Calculated properties

| crystal | symmetry | system | theory | remark | e²qQ/h (⁹¹Zr) [MHz] | η$_{EFG}$ | net spin within the atom's Voronoi cell [electrons] | s-orbital spin population in the atom's PAW sphere [electrons] | d-orbital spin population in the atom's PAW sphere [electrons] |
|---|---|---|---|---|---|---|---|---|---|
| monoclinic ZrO2 | P21/c | La on Zr's site next to Ti on Zr's site, charge 0, spin 1/2, about C1 symmetry, nucleus: Zr with 7 O at 2.01 to 2.35 Å, 2.16 Å from the atom with the most spin | hybrid DFT (HSE06) | a lower, rearranged state exists | -24.6 | 0.36 | -0.005 | -0.001 | -0.004 |